Computed values

When rutile HfO2 (P42/mnm, tetragonal) (+0.8% isotropic strain within the (001) plane) is calculated with rSCAN, the me* is 0.75 m_0.
When NaK3Te2O6 (P-3, trigonal) is calculated with optB86b-vdW, the me* is 1.19 m_0.
When GeSi4 (R3m) (+2% uniaxial strain along [0001]) is calculated with GFN1-xTB (tight binding), the me* is 0.36 m_0.
We ran rev-vdW-DF2 on ordered GaSe0.5S0.5 (P-6m2, hexagonal) (biaxially strained by -3.6% in the (0001) plane, cell otherwise fixed) (remark: doubtful) and found that its me* is 0.39 m_0.
We ran DFT (PBE) on AlSc3O6 (Cm, monoclinic) (in the Ga3AlO6 lattice) and found that its me* is 1.59 m_0.
When Al3Sc4N7 (R-3m, rhombohedral) (biaxially strained by +2% in the (0001) plane, cell otherwise fixed) is calculated with r2SCAN meta-GGA, the me* is 0.39 m_0.
When 2H-GaP is calculated with WC, the me* is 0.18 m_0. Measurements on GaP (F-43m) find an electron mass of 0.25 m_e (n-type, cyclotron mass, B along [100], pulsed-field cyclotron resonance).
We ran DFT (PBEsol) on Sr2KAsI2 (P-6m2, hexagonal) and found that its me* is 0.22 m_0.
When MgCd2ZnSe4 (I-4) is calculated with WC, the me* is 0.10 m_0.
We ran RPBE on TiCuNaN2 (P-4m2, tetragonal) and found that its me* is 0.93 m_0.
When ordered Mo0.75W0.25Te2 (Imm2, orthorhombic) (+1% isotropic strain within the (010) plane) is calculated with rev-vdW-DF2 (remark: doubtful), the me* is 0.51 m_0.
When BaPbHf2O6 (P4/mmm) is calculated with LDA+U (remark: doubtful), the me* is 0.84 m_0.
We ran DFT (PBEsol) on MnB2ZrO6 (R-3) and found that its me* is 1.44 m_0.
When GeZr2O6 (C2, monoclinic) (under uniaxial strain of +1% in the [001] direction) is calculated with mBJ, the me* is 1.91 m_0.
We ran DFT-LDA on MgGeO2 (Cmc21) (+1.5% uniaxial strain along [010]) and found that its me* is 0.40 m_0.
When Zr2CaSrO6 (Cmmm, orthorhombic) (in the BaCaZr2O6 lattice) is calculated with r2SCAN meta-GGA, the me* is 0.57 m_0.
We ran DFT (PBEsol) on brookite TiO2 (Pbca) (+1% biaxial strain in the (001) plane, other dimensions held) and found that its me* is 1.69 m_0. Experiment gives unstrained TiO2 (anatase, I41/amd) an electron mass of 1 m_e (approximate).
We ran DFT (PBEsol) on PbCsIF2 (P4/mmm, tetragonal) and found that its me* is 0.23 m_0.
We ran r2SCAN meta-GGA on Hf2ScKO6 (Amm2, orthorhombic) (remark: doubtful) and found that its me* is 2.68 m_0.
When Hf2SrPbO6 (P4mm, tetragonal) is calculated with DFT (PBEsol), the me* is 0.49 m_0.
When Ti2BaSrO6 (P4/mmm, tetragonal) (biaxially strained by +2% in the (001) plane, cell otherwise fixed) is calculated with DFT (PBEsol), the me* is 0.58 m_0.
When AlScO3 (R3c, rhombohedral) is calculated with optB88-vdW (remark: doubtful), the me* is 2.87 m_0.
When AlB3N4 (Pmm2) (at 1.5 GPa) is calculated with rev-vdW-DF2 (remark: doubtful), the me* is 1.28 m_0.
When NaBiTi2O6 (P4mm) is calculated with r2SCAN meta-GGA (remark: doubtful), the me* is 0.98 m_0.
When TiSiC2 (R3m) is calculated with DFT (PBEsol) (remark: doubtful), the me* is 0.78 m_0.
When ordered Ge0.8Si0.2 (C2/m, monoclinic) (-0.8% isotropic strain within the (100) plane) is calculated with DFT (PBE) (remark: doubtful: the gap is so narrow that the bands may be inverted), the me* is 0.12 m_0.
We ran DFT (PBEsol) on AlLaO3 (Imma, orthorhombic) (-3% isotropic strain within the (001) plane) and found that its me* is 0.63 m_0.
We ran DFT (PBEsol) on Rb2Au2I5Cl (Cm) (-2% biaxial strain in the (100) plane) (remark: doubtful: the gap is so narrow that the bands may be inverted) and found that its me* is 0.10 m_0.
We ran PBE+D3(BJ) on MoSSe (Cm, monoclinic) (biaxially strained by +1.5% in the (100) plane, cell otherwise fixed) and found that its me* is 0.68 m_0.
We ran r²SCAN+rVV10 on orthorhombic PbCsBr3 (under uniaxial strain of -1% in the [100] direction) and found that its me* is 0.70 m_0.
When Zr3SiO8 (P4/mmm) is calculated with DFT (PBE), the me* is 0.31 m_0.
When ordered Ga0.5Al0.5N (P3m1, trigonal) (biaxially strained by +2.4% in the (0001) plane, cell otherwise fixed) is calculated with GLLB-SC, the me* is 0.24 m_0.